Simulation summary

Formula; Space group; Functional; Lowest zone-centre optic mode frequency (negative when imaginary) [1/cm]
Ti2NbV2Fe; C2/m; PET-OMat-S (machine-learned potential); 106.2
BaLaNi2Bi2; P-3m1; PBEsol; 19.63